First-principles data

Calculations on SiH3CH3* dissociating into SiH2CH3* and H* on Ni/Si-terminated NiSi (111) precovered with 1.9 1-dimethylamino-2-propoxide per square nanometre (1.54 nm² cell, dmap: 1-dimethylamino-2-propoxide) with optB88-vdW//rev-vdW-DF2 (remark: the same calculation in rev-vdW-DF2 missed its lab check on clean surfaces' barriers; the layer has a lower arrangement that the search missed; the saddle has no imaginary mode on a rigid slab; the barrier may be too low, as DFT didn't follow the whole path; the clean surface's cell may differ in width) yield an energy of the transition state less that on the clean surface, both relative to the gas of -0.24 eV. With r²SCAN, we obtain for S at the (11-22)[1-100] symmetric tilt grain boundary in hcp Ru (most stable interstitial site, one solute atom per 0.95 nm²) (remark: this method missed its lab check) a segregation energy from a substitutional site in bulk Ru (negative if bound) of -0.65 eV. Calculations on a Ga atom (with a share of the trapped electrons; neighbours O at 1.91, 1.92 and 1.98 Å; nearest metal Ga at 2.60 Å; 1.38 Å from the defect) at an O vacancy (charge 0; the missing O was bonded to 3 Ga; nearest metals Ga at 1.4 Å, Ga at 1.6 Å, Ga at 2.0 Å, Ga at 2.8 Å and Zn at 3.1 Å) in amorphous Ga-Zn oxide (Ga:Zn = 5:1) with LAK ΔSCF on r²SCAN geometries (remark: not checked against measurements; a learned potential made the glass) yield a core-level Ga 2p binding-energy shift (relative to its element's mean in the defect-free film) of -0.57 eV. With r²SCAN+rVV10, we obtain for the polar Pca2₁ phase of Hf0.5Zr0.5O2 with 6.25 cat.% Ba and compensating vacancies on 3.12% of O sites (one Hf15Zr15Ba2O62 quasi-random supercell as a single-domain (001) film, equibiaxial strain of 0%, Voigt axes set with 1 on the long axis and 3 on the polarization vector counted from the fluorite structure) (remark: not checked against measurements) a piezoelectric constant d33,f of a clamped film (along its normal) of -4.80 pm/V. With HSE06 on r²SCAN+rVV10 geometries, we obtain for Li/B co-doped zinc-blende ZnO (25% Li and 25% B, as fractions of cation sites) (zero stress, one Zn24Li12B12O48 special quasirandom structure (SQS)) (remark: this method missed its lab check) a computed band gap (counting any defect levels) of 3.2 eV. With r²SCAN+rVV10//rev-vdW-DF2, we obtain for the reaction Ni(tmeda)Cl2* → Ni(CH3N(CH2)CH2CH2N(CH3)CH3)Cl2* + H* on Al-terminated NiAl(100) (tmeda: tetramethylethylenediamine) (remark: this method puts whole depositions too far uphill; may be bound too weakly, as this method favours another spin) a reaction energy (each species adsorbed separately) of -0.92 eV. Calculations on the aqueous cleavage of the Ge-Si bond of Ge(SiH3)(OH)2-SiH3 (a cluster model of SiGe) by water (no further explicit waters, etchant at 1 mol/L, direct path with no adduct) with r²SCAN-D4/SMD//B3LYP-D4 (remark: this method missed its lab check; ωB97M-V's barriers for Ge and SiGe are far above those from measured etch rates) yield a Gibbs energy barrier at 25 °C (largest rise from the reactants or any minimum reached first) of 173.6 kJ/mol and a log10 of the Eyring rate per bond in s⁻¹ (25 °C, in pure water) of -17.6. Calculations on an MFM capacitor at V = 0 (film: Pca21 ZrO2 (001), both electrodes: TiN (111) with Ti termination) (8 cation planes thick, rock-salt TiN strained to fit the film, abrupt single-domain model, polarization counted from cubic fluorite, with 1/2 O removed and 1/2 F added for each outermost cation at its top interface) with r²SCAN+rVV10 (remark: not checked against measurements; a band edge is near the Fermi level in r2SCAN+rVV10, so carriers may spill into the film; electrons in the film probably pin an interface's barrier) yield a difference between the polarities in the two interfaces' mean electron barrier (polarized up minus down) of 0.27 eV. With HSE06 on r²SCAN geometries, we obtain for an O atom (bonded to 1 In and 3 Zn; 2.89 Å from the defect) at an O vacancy holding one H (charge -1; as H on metal; the missing O was bonded to 1 In and 2 Zn; nearest metals Zn at 1.9 Å, Zn at 2.0 Å, In at 2.4 Å, In at 2.7 Å and Zn at 2.8 Å) in amorphous In-Ga-Zn oxide (In:Ga:Zn = 5:1:6) (remark: such values missed their lab check; a learned potential made the glass; metals trap two of the electrons, and in HSE06 such forms are almost never as stable as charge +1) a quadrupole coupling C_Q of ¹⁷O of -2.11 MHz. Calculations on a near-interfacial H_i defect in the SiO2-on-Si(001) structure (model #2) (3.9 Å into the amorphous SiO2 from interface 1, bonded to 1 H at charge +1, bonded to 1 H at charge -1, Fermi level at the VBM of Si, against H2 molecules) with HSE06 (remark: one site in one model; its rebonding leaves an atom further out short of a bond; the defect moves or rebonds away from this site; not checked against measurements) yield a formation energy (charge +1) of -0.38 eV, a formation energy (charge 0) of -0.15 eV and a formation energy (charge -1) of 0.75 eV. Calculations on Zn2SnO4 (P4122) with Zr at 1.5×10²¹ cm⁻³ on 6.25% of Zn sites (uncharged dopants in a regular array, each next to 6 oxygen atoms, r2SCAN lattice as before doping, point symmetry 2 at the dopant, SOC ignored) with LAK on r²SCAN geometries (remark: the same calculation in HSE06 missed its lab check; another form is close in energy, and other methods may prefer it) yield an optical effective mass along c (undoped host with as many electrons in rigid bands) of 0.566 m_e and an optical effective mass perpendicular to c (undoped host with as many electrons in rigid bands) of 0.579 m_e. With PBEsol ΔSCF on r²SCAN+rVV10 geometries, we obtain for a Zr atom (bonded to 4 Cl, and to 3 N of the surface) of intact adsorbed ZrCl4 on NH-terminated TiN(111) (1 ML of NH on the sites of the next N layer) (1.08 nm⁻² coverage) (remark: its lab check passed, but had no case like this; an idealized termination; its calibration, in a metal, may not carry over; less sure for a transition metal in a compound) a core-level Zr 3d5/2 binding energy (from the Fermi level, calibrated to one measured line) of 181.15 eV.